Simulation summary

When a free-standing (001) film of 6 cation layers cut from polar orthorhombic (Pca21) ZrO2 (polar axis c, at +1.5% biaxial strain, with 1 × (OH⁻ added on the positive face and H⁺ added on the negative face) per 27 Å² cell) is calculated with r²SCAN+rVV10 (remark: not checked against measurements), the ⟨d(M–OH)⟩ for μ_2-OH on the P− face is 2.20 angstrom and the mean Bader charge of μ_2-OH on the face at the negative end of the polarization is -0.69 e.

We ran ωB97X-D3(BJ) on the gas-phase ligand-exchange reaction AlCl3 + AlH(CH3)2 → AlHCl2 + Al(CH3)2Cl and found that its r(Al–H) for the bond formed in the first product is 1.56 angstrom, its Mayer bond order of the new Al-H bond in the first product is 0.96, its Hirshfeld stockholder charge on the first product's aluminum atom is 0.54 e, its newly formed Al–Cl bond distance in product 2 is 2.11 angstrom, its BO_Mayer(Al–Cl) of the new bond in product 2 is 1.14 and its net charge on Al in the second product from Hirshfeld population analysis is 0.58 e.